{"formula": "rhombohedral InGaS3", "sg": "#161", "xc": "DFT-r2SCAN", "formation enthalpy [eV atom⁻¹]": -0.69}